First-principles data

- Sr4RhPt (space group C2/c), (001) surface, 11.1 Å film: r2SCAN surface energy γ 0.65 J m⁻²
- Tl2ZnF4 (space group I4/mmm), (100) surface, slab thickness = 6.2 Å: r2SCAN surface energy γ 0.39 J m⁻²
- Tl2MnSiSe4 (space group I-42m), (100) surface, 7.9 Å film: HSE06 (remark: not the ground state) surface energy γ 0.13 J m⁻²
- RbFeS2 (space group C2/c), (001) surface, slab thickness = 7.2 Å: LDA (remark: doubtful: it includes the strain energy of another functional's geometry) surface energy γ 0.75 J m⁻²
- Ag3Ga2 (space group R-3), (0001) surface, slab thickness = 10.7 Å: HSE06 (remark: doubtful: it includes the strain energy of another functional's geometry) surface energy γ 0.58 J m⁻²
- MgCdSSe (space group P3m1), (11-20) surface, slab thickness = 10.4 Å: PBEsol surface energy γ 0.43 J m⁻²
- Pt4PdAu (space group P4/mmm), (101) surface, slab thickness = 10.8 Å: EAM (force field) surface energy γ 2.05 J m⁻²
- Ag2AlF5 (space group Immm), (010) surface, slab thickness = 14.0 Å: AM05 (remark: doubtful: it includes the strain energy of another functional's geometry) surface energy γ 0.55 J m⁻²
- La3AgO6 (space group P2/m), (110) surface, 9.5 Å film: HSE06 surface energy γ 0.66 J m⁻²
- ZrNi3Ge2 (space group P6_3/mmc), (10-10) surface, slab thickness = 10.3 Å: r2SCAN+rVV10 (remark: doubtful: it includes the strain energy of another functional's geometry) surface energy γ 2.32 J m⁻²
- Fe3B2 (space group P4/mbm), (101) surface, slab thickness = 3.8 Å: HSE06 (remark: doubtful: it includes the strain energy of another functional's geometry) surface energy γ 2.85 J m⁻²
- Ca2PtP (space group Amm2), (010) surface, 6.4 Å film: LDA (remark: doubtful: it includes the strain energy of another functional's geometry) surface energy γ 1.13 J m⁻²
- Au2Sb (space group P6_3/mmc), (0001) surface, slab thickness = 17.1 Å: PET-OMat-S (machine-learned potential) surface energy γ 0.94 J m⁻²
- LaRu2GeP (space group I4mm), (100) surface, slab thickness = 4.1 Å: HSE06 (remark: doubtful: it includes the strain energy of another functional's geometry) surface energy γ 1.88 J m⁻²
- CaPd2PAs (space group I4mm), (100) surface, slab thickness = 4.2 Å: r2SCAN surface energy γ 0.90 J m⁻²
- HfTi2Al4 (space group I4/mmm), (101) surface, slab thickness = 12.4 Å: HISS (remark: doubtful: it includes the strain energy of another functional's geometry) surface energy γ 1.95 J m⁻²
- Ca2MgPAs (space group Cmc2_1), (110) surface, slab thickness = 12.2 Å: HSE06 surface energy γ 1.09 J m⁻²
- Ra2AuO3 (space group Immm), (010) surface, 8.9 Å film: PBEsol surface energy γ 0.40 J m⁻²
- BaAg (space group Pnma), (010) surface, slab thickness = 9.7 Å: r2SCAN surface energy γ 0.49 J m⁻²
- TiRu2Ni3Al4 (space group P4mm), (110) surface, slab thickness = 6.3 Å: PBEsol surface energy γ 2.08 J m⁻²
- BaMg2Si2 (space group I4/mmm), (100) surface, 9.2 Å film: MACE-MPA-0 (machine-learned potential) surface energy γ 0.82 J m⁻²
- CaMgLa2 (space group P4/mmm), (110) surface, slab thickness = 14.1 Å: HSE06 (remark: doubtful: it includes the strain energy of another functional's geometry) surface energy γ 0.69 J m⁻²
- Sc2NiIn2Sn4 (space group Cmmm), (100) surface, slab thickness = 8.5 Å: PET-OMat-S (machine-learned potential) surface energy γ 0.81 J m⁻²
- InGaBi2 (space group C2/m), (110) surface, 4.3 Å film: HSE06 (remark: doubtful: it includes the strain energy of another functional's geometry) surface energy γ 0.24 J m⁻²
- PtAu3 (space group Pmmm), (110) surface, slab thickness = 11.6 Å: r2SCAN surface energy γ 1.07 J m⁻²
- ScZrSnC (space group P63mc), (11-20) surface, 8.3 Å film: PBEsol surface energy γ 2.00 J m⁻²
- ScPt4Al3 (space group R-3m), (11-20) surface, slab thickness = 6.4 Å: MACE-MPA-0 (machine-learned potential) surface energy γ 1.22 J m⁻²
- CuFe2S3 (space group Pnma), (010) surface, 9.6 Å film: HSE06 (remark: doubtful: it includes the strain energy of another functional's geometry) surface energy γ 0.07 J m⁻²
- RhNiCuGa (space group F-43m), (110) surface, slab thickness = 8.2 Å: PBEsol surface energy γ 1.96 J m⁻²
- Ni5Si2 (space group Cccm), (110) surface, slab thickness = 10.0 Å: HSE06 (remark: doubtful: it includes the strain energy of another functional's geometry) surface energy γ 1.98 J m⁻²
- LaCoO3 (lanthanum cobaltite) (space group Pnma), (001) surface, slab thickness = 8.1 Å: HSE06 (remark: doubtful: it includes the strain energy of another functional's geometry) surface energy γ 1.10 J m⁻²
- NpSi (space group Cmcm), (001) surface, slab thickness = 10.2 Å: HSE06 (remark: doubtful: it includes the strain energy of another functional's geometry) surface energy γ 1.29 J m⁻²